Computed values

Ru4GeSi3 in R3, +2.4% uniaxial strain along [0001], other dimensions held; DFT (PBE); calculated smallest direct gap: 0.237 eV
Li8HfO6 in R-3, -2.4% biaxial strain in the (11-20) plane; DFT (PBEsol); lattice constant c: 14.98 Å; density: 4.307 g/cm³; mean distance to the nearest neighbour: 1.905 Å; shortest distance from O to its first shell of neighbours: 1.838 Å; longest distance from O to its first shell of neighbours: 2.481 Å; strain normal to the (11-20) plane: 1.746 %
W2Ag in P-3m1; rSCAN (remark: doubtful: it includes the strain energy of another functional's geometry); formation energy: 0.60 eV per atom
InGa3S4 in P3m1, +2% biaxial strain in the (0001) plane; vdW-DF-cx; hole mass (harmonic mean over directions): 0.361 m_e
TiVCo2Si2 in Pmn21, +1.5% biaxial strain in the (001) plane, other dimensions held; DFT (PBE); density of states within about 0.4 eV of the Fermi level: 0.836 states/eV per atom; energy relative to the unstrained cell: 7.549 meV/atom; mean in-plane stress, positive in tension: 6.142 GPa
HfGe3O8 in I4/mmm; DFT (PBE); volume: 9.9 Å³ per atom
Ni2AlGe in Fm-3m, on the lattice of Ni2MnGe; MS2; net magnetic moment: 0.00 μB per atom
SrMnIn2 in P4/nmm; DFT (PBE); density of states within about 0.2 eV of the Fermi level: 0.808 states/eV per atom; largest spin moment on one atom: 3.444 μB
Ge2SiN4 in Cc, -2.4% biaxial strain in the (001) plane; DFT (PBEsol); volume: 10.3 Å³ per atom
CsKHCl in P4mm; DFT (PBEsol); lowest optical phonon at the zone centre (negative if imaginary): 40.45 cm⁻¹; mean electronic relative permittivity: 2.639; long-wavelength refractive index (mean over directions): 1.625; birefringence (extraordinary less ordinary index): -0.040
ZrCrN2 in P4/mmm; MACE-MPA-0 (machine-learned potential); elastic constant C44: 72.83 GPa; Poisson's ratio (Hill average): 0.299; longitudinal speed of sound in a polycrystal: 7.291 km/s; transverse speed of sound in a polycrystal: 3.901 km/s; elastic Debye temperature: 588.0 K
NiAg3 in Pm-3m; PET-OMat-S (machine-learned potential); volume: 16.0 Å³ per atom
FeCo2Mn in C2/m; DFT (PBEsol); volume: 10.9 Å³ per atom
InAlGaN3 in Cm; r2SCAN+D3(BJ) (remark: doubtful: it includes the strain energy of another functional's geometry); formation energy: -0.75 eV per atom
NbW2MoS8 in Pmm2, +3% biaxial strain in the (010) plane; r2SCAN+D3(BJ); density of states within about 0.4 eV of the Fermi level: 0.210 states/eV per atom; energy relative to the unstrained cell: 27.09 meV/atom; mean in-plane stress, positive in tension: 7.823 GPa
Hf3Ti2Ga3 in P63/mcm, +0.8% biaxial strain in the (0001) plane; DFT (PBEsol); lattice constant a: 7.846 Å; lattice constant c: 5.362 Å; density: 9.764 g/cm³; mean distance to the nearest neighbour: 2.725 Å; shortest distance from Hf to its first shell of neighbours: 2.739 Å; longest distance from Hf to its first shell of neighbours: 3.323 Å